DFT results

HISS run on Ir2AlGaO8 (Imm2) finished: ΔE_mix vs. I41md IrGaO4 and I41md IrAlO4 = 2.014 meV atom⁻¹